Calculated properties

## gas-phase reaction Pt(CO)3(PMe3) → Pt(CO)2(PMe3) + CO
PBE0-D3(BJ) results
remark: not checked against measurements
bond dissociation enthalpy (BDE) at 298 K: 79.6 kJ/mol
reaction entropy at a temperature of 298 K and a pressure of 1 bar: 167 J/(mol K)

## neutral Cl atom interacting with a neutral Zr atom in vacuum, most stable electronic state found within the spin-unrestricted approach
scalar-relativistic CCSD(T) results
remark: less sure, as one determinant describes the pair poorly; unlike r2SCAN's
2M_S at R = 2 Å: 1

## aqueous hydrolysis of the silicon–nitrogen bond by H2O in silicon nitride modeled as the Si(NHSiH₃)₂(NH₂)-NHSiH₃ cluster, extra explicit H2O: 3, medium: pure water, mechanism: associative
ωB97M-V/SMD//B3LYP-D4 results
remark: this method missed its lab check
electronic energy of the product complex relative to the isolated reactants: -93.9 kJ/mol

## HF-adsorbed Ge(100) (θ = 3.1 HF/nm², clean starting surface: p(2×2), buckled dimers), removal of one surface atom as GeF2(g), periodic surface cell, 1.28 nm² in area
r2SCAN+rVV10 results
remark: not checked against measurements; an upper bound
minimum removal energy over the sites sampled, any ligands coming from the surface: 3.48 eV

## interstitially incorporated Sb in amorphous WN, largest-void insertion with ionic relaxation, mean of the per-site values
r2SCAN meta-GGA results
remark: a learned potential made the glass
Bader charge of Sb at rest: 0.16 e
Sb Bader volume at the local minimum: 20.6 Å³
magnetic moment of Sb at rest: 0.0 μ_B
relaxed NN distance around Sb: 2.52 angstrom

## amorphous InGaZnO₄ with a low mass density of 5.53 g cm⁻³, In atom (bonded to 5 O at 2.06 to 2.40 Å), defect-free, melt-quenched sample 6
r2SCAN meta-GGA results
remark: such values missed their lab check, which had only other elements; a learned potential made the glass
indium-115 quadrupolar coupling C_Q: -310 MHz
quadrupolar asymmetry: 0.80

## amorphous oxide of In and Zn in the atomic ratio 5:1, In atom (bonded to 5 O; to 6 O without the defect; 2.62 Å from the defect) at an O vacancy holding two H (charge 0; as two H on metals; the missing O was bonded to 4 In and 1 Zn; nearest metals Zn at 1.7 Å, In at 2.4 Å, In at 2.6 Å, In at 2.7 Å and In at 2.7 Å)
LAK on r2SCAN geometries results
remark: such values missed their lab check, which had only other elements; a learned potential made the glass
indium-115 quadrupolar coupling C_Q: -163 MHz

## gas-phase dissociative ionization e⁻ + InH2(hmds) → InH(hmds) + H⁺ + 2 e⁻, hmds: bis(trimethylsilyl)amido
B2GP-PLYP-D3(BJ)//ωB97X-D3(BJ) results
remark: not checked against measurements
thermodynamic threshold energy at 0 K: 16.44 eV